Simulation summary

| Formula | System | Theory | Remark | Ē_d,maj − EV of the lowest Ta d level in the CB [eV] | low-energy edge of the first majority-spin tantalum d level in the conduction band, referenced to the valence band top [eV] | Maximum energy of the lowest majority-spin Ta d-like conduction-band resonance above E_VBM [eV] | Occupation of the lowest majority-spin Ta d state in the CB [%] | Ta weight of the lowest majority-spin Ta d level in the conduction band [%] |
|---|---|---|---|---|---|---|---|---|
| α-Ga2O3 (R-3c) with Ta on 6.25% of the Ga sites (2.6×10²¹ cm⁻³) | periodic array of neutral dopants, at the undoped r2SCAN lattice, no spin-orbit coupling | LAK on r2SCAN geometries | not checked against measurements; dopant states pin the Fermi level, so the carrier count is an estimate | 4.76 | 4.67 | 4.84 | 87 | 76 |